Relaxed structures from a DFT study of atomic H adsorbed on Ni/Si-terminated NiSi(111) precovered with 1.3 (EtCp) per nm²

They can include metastable forms and reference structures, such as a clean host or a free molecule. Learned potentials proposed many of the starting structures, and made any amorphous part.

A slab (C14H19Ni56Si64), relaxed in rev-vdW-DF2 with the first 68 atoms held:
153
Lattice="12.7812 0 0 -2.3901 12.0786 0 0 0 25" pbc="T T F"
Si 12.391 1.375 6
Si 5.402 4.395 6
Si 11.195 7.415 6
Si 4.207 10.434 6
Ni 7.761 0.351 6.214
Ni 0.773 3.371 6.214
Ni 6.566 6.391 6.214
Ni -0.422 9.41 6.214
Si 2.795 2.331 6.349
Si 8.588 5.351 6.349
Si 1.6 8.37 6.349
Si 7.393 11.39 6.349
Si 8.068 2.721 6.425
Si 1.08 5.741 6.425
Si 6.873 8.76 6.425
Si -0.115 11.78 6.425
Ni 10.09 1.681 6.56
Ni 3.102 4.701 6.56
Ni 8.895 7.721 6.56
Ni 1.907 10.74 6.56
Si 5.46 0.657 6.774
Si 11.253 3.677 6.774
Si 4.265 6.697 6.774
Si 10.058 9.716 6.774
Ni 4.741 2.824 7.511
Ni 10.534 5.844 7.511
Ni 3.546 8.863 7.511
Ni 9.339 11.883 7.511
Ni 1.213 1.257 7.78
Ni 7.007 4.277 7.78
Ni 0.018 7.296 7.78
Ni 5.811 10.316 7.78
Si 7.483 0.404 8.517
Si 0.494 3.424 8.517
Si 6.288 6.443 8.517
Si -0.701 9.463 8.517
Ni 8.646 2.4 8.731
Ni 1.658 5.42 8.731
Ni 7.451 8.439 8.731
Ni 0.463 11.459 8.731
Si 10.668 1.36 8.866
Si 3.16 1.75 8.942
Si 3.68 4.379 8.866
Si 8.953 4.77 8.942
Si 9.473 7.399 8.866
Si 1.965 7.789 8.942
Si 2.485 10.419 8.866
Si 7.758 10.809 8.942
Ni 5.182 0.71 9.077
Ni 10.975 3.73 9.077
Ni 3.987 6.749 9.077
Ni 9.78 9.769 9.077
Si 6.345 2.706 9.291
Si -0.643 5.725 9.291
Si 5.15 8.745 9.291
Si -1.838 11.765 9.291
Ni -0.167 1.853 10.028
Ni 5.627 4.873 10.028
Ni -1.362 7.892 10.028
Ni 4.432 10.912 10.028
Ni 9.087 0.286 10.296
Ni 2.099 3.305 10.296
Ni 7.892 6.325 10.296
Ni 0.903 9.345 10.296
Si 8.368 2.453 11.033
Si 1.38 5.472 11.033
Si 7.173 8.492 11.033
Si 0.185 11.512 11.033
Ni 3.733 1.449 11.245
Ni 9.528 4.447 11.224
Ni 2.538 7.492 11.301
Ni 8.33 10.507 11.28
Si 5.738 0.393 11.401
Si 11.036 0.788 11.403
Si 11.54 3.405 11.398
Si 4.551 6.391 11.418
Si 10.342 9.405 11.434
Si 2.844 9.857 11.391
Si 4.055 3.78 11.502
Si 9.838 6.79 11.509
Ni 4.854 8.754 11.544
Ni 6.086 2.742 11.601
Ni -0.906 5.75 11.588
Ni -2.124 11.776 11.56
Si 1.467 1.696 11.789
Si 7.249 4.756 11.776
Si 0.238 7.767 11.751
Si 6.04 10.756 11.804
Ni 6.498 6.923 12.534
Ni 7.638 0.87 12.61
Ni 0.667 3.882 12.603
Ni -0.503 9.948 12.566
Ni 9.922 2.328 12.783
Ni 2.946 5.359 12.832
Ni 1.745 11.375 12.789
Ni 8.759 8.357 12.861
Ni 11.488 0.381 13.594
Si 9.228 4.365 13.636
Ni 3.288 9.417 13.564
Si 3.45 1.377 13.65
Ni 4.618 3.441 13.737
Ni 10.423 6.43 13.731
Si 2.117 7.384 13.677
Si 7.976 10.407 13.657
Ni -0.164 7.751 13.916
Si 5.219 8.333 13.899
Si -1.728 11.388 13.937
Si 3.645 11.723 13.941
Ni 1.089 1.564 13.97
Si 11.845 2.676 13.957
Ni 6.878 4.741 13.954
Si 4.895 5.832 14.026
Si 10.675 8.873 14.05
Ni 5.663 10.597 14.017
Si 6.786 2.514 14.086
Si -0.173 5.528 14.052
Si 9.305 0.636 14.199
Si 2.354 3.624 14.212
Si 8.182 6.566 14.219
Si 1.109 9.693 14.262
C 0.165 4.607 15.74
H 0.888 10.059 15.71
C 6.228 0.276 15.756
C 7.125 1.546 15.76
C 12.017 3.36 15.764
C 8.573 1.001 15.944
C 1.598 4.035 15.946
H 11.045 3.547 16.247
H 5.264 0.406 16.271
C 4.717 11.268 16.324
C 0.077 2.291 16.407
H 2.258 4.697 16.529
H 6.71 8.918 16.534
H 8.051 11.074 16.512
C 6.009 11.681 16.485
H 9.219 1.65 16.557
H 3.374 1.95 16.552
H 6.863 2.216 16.599
C 1.376 2.673 16.556
H -0.085 5.3 16.563
H 4.325 10.298 16.632
H 12.45 1.33 16.724
H -0.5 11.971 16.771
C 7.145 10.961 17.142
C 2.491 1.934 17.223
C 6.906 9.488 17.457
C 2.172 0.503 17.642
H 7.788 9.048 17.942
H 3.046 0.03 18.114
H 2.804 2.533 18.101
H 6.046 9.352 18.129
H 7.383 11.517 18.07
H 1.343 0.472 18.365

A slab (C14H19Ni56Si64), relaxed in rev-vdW-DF2 with the first 68 atoms held:
153
Lattice="12.7812 0 0 -2.3901 12.0786 0 0 0 25" pbc="T T F"
Si 12.391 1.375 6
Si 5.402 4.395 6
Si 11.195 7.415 6
Si 4.207 10.434 6
Ni 7.761 0.351 6.214
Ni 0.773 3.371 6.214
Ni 6.566 6.391 6.214
Ni -0.422 9.41 6.214
Si 2.795 2.331 6.349
Si 8.588 5.351 6.349
Si 1.6 8.37 6.349
Si 7.393 11.39 6.349
Si 8.068 2.721 6.425
Si 1.08 5.741 6.425
Si 6.873 8.76 6.425
Si -0.115 11.78 6.425
Ni 10.09 1.681 6.56
Ni 3.102 4.701 6.56
Ni 8.895 7.721 6.56
Ni 1.907 10.74 6.56
Si 5.46 0.657 6.774
Si 11.253 3.677 6.774
Si 4.265 6.697 6.774
Si 10.058 9.716 6.774
Ni 4.741 2.824 7.511
Ni 10.534 5.844 7.511
Ni 3.546 8.863 7.511
Ni 9.339 11.883 7.511
Ni 1.213 1.257 7.78
Ni 7.007 4.277 7.78
Ni 0.018 7.296 7.78
Ni 5.811 10.316 7.78
Si 7.483 0.404 8.517
Si 0.494 3.424 8.517
Si 6.288 6.443 8.517
Si -0.701 9.463 8.517
Ni 8.646 2.4 8.731
Ni 1.658 5.42 8.731
Ni 7.451 8.439 8.731
Ni 0.463 11.459 8.731
Si 10.668 1.36 8.866
Si 3.16 1.75 8.942
Si 3.68 4.379 8.866
Si 8.953 4.77 8.942
Si 9.473 7.399 8.866
Si 1.965 7.789 8.942
Si 2.485 10.419 8.866
Si 7.758 10.809 8.942
Ni 5.182 0.71 9.077
Ni 10.975 3.73 9.077
Ni 3.987 6.749 9.077
Ni 9.78 9.769 9.077
Si 6.345 2.706 9.291
Si -0.643 5.725 9.291
Si 5.15 8.745 9.291
Si -1.838 11.765 9.291
Ni -0.167 1.853 10.028
Ni 5.627 4.873 10.028
Ni -1.362 7.892 10.028
Ni 4.432 10.912 10.028
Ni 9.087 0.286 10.296
Ni 2.099 3.305 10.296
Ni 7.892 6.325 10.296
Ni 0.903 9.345 10.296
Si 8.368 2.453 11.033
Si 1.38 5.472 11.033
Si 7.173 8.492 11.033
Si 0.185 11.512 11.033
Ni 3.728 1.449 11.245
Ni 9.528 4.448 11.225
Ni 2.538 7.494 11.301
Ni 8.332 10.507 11.281
Si 5.737 0.395 11.399
Si 11.038 0.787 11.396
Si 11.544 3.41 11.389
Si 4.556 6.396 11.413
Si 10.343 9.404 11.434
Si 2.843 9.859 11.392
Si 4.056 3.781 11.495
Si 9.84 6.79 11.512
Ni 4.854 8.756 11.545
Ni 6.087 2.742 11.6
Ni -0.904 5.752 11.588
Ni -2.124 11.773 11.556
Si 1.461 1.697 11.825
Si 7.248 4.757 11.776
Si 0.238 7.768 11.754
Si 6.042 10.756 11.802
Ni 6.5 6.925 12.535
Ni 7.638 0.869 12.609
Ni 0.669 3.887 12.606
Ni -0.502 9.948 12.566
Ni 9.918 2.322 12.775
Ni 2.953 5.372 12.821
Ni 1.745 11.378 12.789
Ni 8.762 8.355 12.864
Ni 11.491 0.38 13.583
Si 3.452 1.382 13.641
Si 9.228 4.362 13.636
Ni 3.286 9.421 13.566
Ni 4.628 3.445 13.729
Ni 10.429 6.423 13.737
Si 2.12 7.389 13.679
Si 7.978 10.406 13.658
Si 11.836 2.689 13.924
Ni -0.161 7.748 13.922
Si 5.217 8.334 13.901
Si -1.709 11.404 13.928
Si 3.646 11.725 13.941
Ni 1.093 1.588 14.043
Ni 6.88 4.742 13.954
Si 4.899 5.836 14.027
Si 10.678 8.874 14.049
Ni 5.664 10.596 14.013
Si 6.794 2.515 14.084
Si -0.171 5.522 14.075
Si 9.307 0.63 14.196
Si 2.377 3.649 14.197
Si 8.186 6.565 14.22
Si 1.105 9.698 14.266
C 12.028 3.324 15.736
H 0.877 10.08 15.71
C 6.232 0.279 15.756
C 7.131 1.547 15.759
C 0.181 4.569 15.752
C 8.579 1 15.942
C 1.618 3.994 15.932
C 0.109 2.198 16.246
H 5.269 0.411 16.271
H 11.078 3.472 16.272
C 4.718 11.272 16.328
C 1.418 2.572 16.402
H 12.489 1.228 16.547
H 3.444 1.897 16.502
H 6.695 8.917 16.54
H 8.049 11.063 16.507
C 6.011 11.681 16.488
H 9.225 1.65 16.553
H 6.871 2.219 16.596
H 2.267 4.609 16.574
H -0.067 5.242 16.591
H 4.325 10.302 16.635
H 2.246 0.715 17.064
C 2.503 1.787 17.072
C 7.146 10.958 17.142
C 6.899 9.487 17.461
H 7.781 9.042 17.943
H 6.041 9.358 18.137
H 7.391 11.514 18.068
C 2.741 2.268 18.512
H 3.028 3.33 18.536
H 3.552 1.69 18.979
H 1.835 2.146 19.123
